Calculated properties

formula & symmetry & case & theory & result \\
\hline
TiTaSiGe & Pmmn & - & DFT-r2SCAN & maximum first-shell bond length around silicon 2.971 angstrom \\
L12 TiZn3 & - & on the lattice of TiPd3 & SevenNet-l3i5 (machine-learned potential) & bulk modulus B 99 GPa \\
BiSbTe3 & Cc & at 0.5 GPa & SevenNet-0 (machine-learned potential) & V/N 35.4 Å³/atom \\
Ca3SSe2 & P-6m2 & - & HSE06@PBE & calculated electronic band gap 3.03 eV \\
GeSi2O6 & C2 & - & rigid-ion Morse (force field) & V/N 13.7 Å³/atom \\
Hg2CdSTe2 & Imm2 & - & DFT-PBE & lowest Γ-point phonon frequency excluding acoustic modes (imaginary reported as negative) 20.08 cm^-1 \\
RbZn2BO3H2 & R32 & on the lattice of RbZn2BO3F2 & HSE06@PBE & calculated electronic band gap 5.65 eV \\
Mg3Co2Ga7 & C2/c & - & DFT-PBE & V/N 16.9 Å³/atom \\
Ir2Pd & I4/mmm & -1.5% uniaxial strain along [001] & DFT-PBE & cell length a 2.768 angstrom; cell length c 11.51 angstrom; density ρ 18.48 g/cm3; ⟨dNN⟩ 2.692 angstrom; shortest bond length from Ir to its first coordination sphere 2.654 angstrom; maximum first-shell bond length around iridium 2.786 angstrom \\
cubic perovskite potassium niobium oxide & - & - & GW (G0W0 from PBEsol) & calculated Eg (direct) 3.293 eV \\
VTaO4 & Cmmm & +1% biaxial strain in the (100) plane, other dimensions held & DFT (LDA) & calculated electronic band gap 0.00 eV \\
AgIn & Pm-3m & - & SCAN & density of states N(E) averaged over approximately EF ± 0.2 eV 0.367 states/eV per atom; Fermi velocity averaged over the Fermi surface 12.69 10⁵ m/s \\